Calculated properties

Within r2SCAN+rVV10, Ni3Te (I4/mmm, no. 139) is found to have a heat of formation of -0.04 eV/atom.
Mn2FeCl6 (Pnnm, no. 58) was studied in HSE06+D3, where its heat of formation equals -1.64 eV/atom.
Li4V2O7 (C2/m, no. 12) was studied in PBE, where its heat of formation equals -2.39 eV/atom.
Within r²SCAN, Fe3CuBe2Si2 (P-4m2, no. 115) (without spin polarization) is found to have a heat of formation of -0.14 eV/atom.
Tm(OH)2Cl (P2_1/m, no. 11) was studied in PBE, where its heat of formation equals -2.11 eV/atom.
EuIn (Pm-3m, no. 221) was studied in r²SCAN, where its heat of formation equals -0.59 eV/atom.
norbergite (Mg3SiO4F2) was studied in r²SCAN, where its heat of formation equals -3.32 eV/atom.
Within r²SCAN, PbMo2O7 (Cmc2_1, no. 36) is found to have a heat of formation of -1.87 eV/atom.